{"formula": "LiTiNbPd", "sg": "No. 129", "case": "spin-orbit: if heavy", "xc": "isotropic Eliashberg theory in r²SCAN", "r2SCAN-based isotropic Migdal–Eliashberg critical temperature corrected for spin-orbit interaction where applicable [K]": 1.9}
{"formula": "V4Mo2C5", "sg": "C2/m", "case": "spin-orbit: if heavy", "xc": "isotropic Eliashberg theory in r²SCAN", "r2SCAN-based isotropic Migdal–Eliashberg critical temperature corrected for spin-orbit interaction where applicable [K]": 1.7}
{"formula": "Pd4Cu3H3", "sg": "No. 107", "case": "spin-orbit: if heavy", "xc": "isotropic Eliashberg theory in r²SCAN", "r2SCAN-based isotropic Migdal–Eliashberg critical temperature corrected for spin-orbit interaction where applicable [K]": 0.0}
{"formula": "Sc3SiTe2", "sg": "No. 164", "case": "spin-orbit: if heavy", "xc": "Eliashberg theory (on r²SCAN's linear response, with PBEsol's spin-orbit correction)", "r2SCAN-based isotropic Migdal–Eliashberg critical temperature corrected for spin-orbit interaction where applicable [K]": 0.0, "anisotropic Eliashberg Tc (r2SCAN, with any spin-orbit correction) [K]": 0.0, "λep (r2SCAN, with any SOC correction)": 0.26, "ω_log (r2SCAN, with any SOC correction) [meV]": 16.2, "electronic heat capacity coefficient calculated with r2SCAN, after any correction for spin-orbit interaction [mJ/(mol K²)]": 7.07, "λ⟨ω²⟩ [meV²]": 108}
{"formula": "Be2Al", "sg": "No. 227", "case": "spin-orbit: if heavy", "xc": "isotropic Eliashberg theory in r²SCAN", "r2SCAN-based isotropic Migdal–Eliashberg critical temperature corrected for spin-orbit interaction where applicable [K]": 6.8}
{"formula": "YSc2Zr2N5", "sg": "C2/m", "xc": "isotropic Eliashberg theory in r²SCAN", "r2SCAN-based isotropic Migdal–Eliashberg critical temperature corrected for spin-orbit interaction where applicable [K]": 1.0}
{"formula": "AgIr3O8", "sg": "Cmmm", "case": "spin-orbit: if heavy", "xc": "Eliashberg theory (on r²SCAN's linear response, with PBEsol's spin-orbit correction)", "r2SCAN-based isotropic Migdal–Eliashberg critical temperature corrected for spin-orbit interaction where applicable [K]": 4.6, "anisotropic Eliashberg Tc (r2SCAN, with any spin-orbit correction) [K]": 6.3, "electron-phonon coupling constant λ": 0.60, "logarithmically averaged phonon energy ħω_log [meV]": 28.8, "electronic heat capacity coefficient calculated with r2SCAN, after any correction for spin-orbit interaction [mJ/(mol K²)]": 27.26, "intrinsic London penetration depth from r²SCAN, with any correction for spin-orbit coupling [nm]": 105}
{"formula": "Sc3ZrN3", "sg": "Cm", "case": "spin-orbit: if heavy", "xc": "isotropic Eliashberg theory in r²SCAN", "r2SCAN-based isotropic Migdal–Eliashberg critical temperature corrected for spin-orbit interaction where applicable [K]": 0.0}
{"formula": "TaWB2", "sg": "No. 38", "case": "spin-orbit: if heavy", "xc": "Eliashberg theory (on r²SCAN's linear response, with PBEsol's spin-orbit correction)", "r2SCAN-based isotropic Migdal–Eliashberg critical temperature corrected for spin-orbit interaction where applicable [K]": 2.9, "anisotropic Eliashberg Tc (r2SCAN, with any spin-orbit correction) [K]": 3.0, "electron-phonon coupling constant λ": 0.55, "logarithmically averaged phonon energy ħω_log [meV]": 26.1, "electronic heat capacity coefficient calculated with r2SCAN, after any correction for spin-orbit interaction [mJ/(mol K²)]": 4.91, "intrinsic London penetration depth from r²SCAN, with any correction for spin-orbit coupling [nm]": 40}
{"formula": "Y3Al5Si", "sg": "No. 189", "case": "spin-orbit: if heavy", "xc": "isotropic Eliashberg theory in r²SCAN", "r2SCAN-based isotropic Migdal–Eliashberg critical temperature corrected for spin-orbit interaction where applicable [K]": 0.0}
{"formula": "Ge4Te5", "sg": "No. 164", "case": "spin-orbit: if heavy", "xc": "Eliashberg theory (on r²SCAN's linear response, with PBEsol's spin-orbit correction)", "r2SCAN-based isotropic Migdal–Eliashberg critical temperature corrected for spin-orbit interaction where applicable [K]": 4.0, "anisotropic Eliashberg Tc (r2SCAN, with any spin-orbit correction) [K]": 4.3, "electron-phonon coupling constant λ": 0.93, "logarithmically averaged phonon energy ħω_log [meV]": 6.9, "electronic heat capacity coefficient calculated with r2SCAN, after any correction for spin-orbit interaction [mJ/(mol K²)]": 24.31, "intrinsic London penetration depth from r²SCAN, with any correction for spin-orbit coupling [nm]": 88}
{"formula": "ScTiN2", "sg": "No. 166", "case": "spin-orbit: if heavy", "xc": "isotropic Eliashberg theory in r²SCAN", "r2SCAN-based isotropic Migdal–Eliashberg critical temperature corrected for spin-orbit interaction where applicable [K]": 1.8}
{"formula": "HfNb4C4N", "sg": "No. 139", "case": "spin-orbit: if heavy", "xc": "Eliashberg theory (on r²SCAN's linear response, with PBEsol's spin-orbit correction)", "r2SCAN-based isotropic Migdal–Eliashberg critical temperature corrected for spin-orbit interaction where applicable [K]": 21.5, "anisotropic Eliashberg Tc (r2SCAN, with any spin-orbit correction) [K]": 22.4, "electron-phonon coupling constant λ": 1.21, "logarithmically averaged phonon energy ħω_log [meV]": 23.6, "electronic heat capacity coefficient calculated with r2SCAN, after any correction for spin-orbit interaction [mJ/(mol K²)]": 20.83, "intrinsic London penetration depth from r²SCAN, with any correction for spin-orbit coupling [nm]": 45}
{"formula": "Sc3O2S2", "sg": "No. 12", "xc": "isotropic Eliashberg theory in r²SCAN", "r2SCAN-based isotropic Migdal–Eliashberg critical temperature corrected for spin-orbit interaction where applicable [K]": 3.8}
{"formula": "Mg3Ti2AlB12", "sg": "P6mm", "case": "spin-orbit: if heavy", "xc": "isotropic Eliashberg theory in r²SCAN", "r2SCAN-based isotropic Migdal–Eliashberg critical temperature corrected for spin-orbit interaction where applicable [K]": 0.3}
{"formula": "Ta5As4", "sg": "No. 87", "case": "spin-orbit: if heavy", "xc": "Eliashberg theory (on r²SCAN's linear response, with PBEsol's spin-orbit correction)", "r2SCAN-based isotropic Migdal–Eliashberg critical temperature corrected for spin-orbit interaction where applicable [K]": 0.0, "anisotropic Eliashberg Tc (r2SCAN, with any spin-orbit correction) [K]": 0.0, "λep (r2SCAN, with any SOC correction)": 0.33, "ω_log (r2SCAN, with any SOC correction) [meV]": 16.3, "electronic heat capacity coefficient calculated with r2SCAN, after any correction for spin-orbit interaction [mJ/(mol K²)]": 9.60, "λ⟨ω²⟩ [meV²]": 121}